First-principles data

[PBEsol] ZrSnCa₂O₆ (Fm-3m, #225) (remark: without LO-TO splitting): highest zone-center phonon frequency = 864 cm⁻¹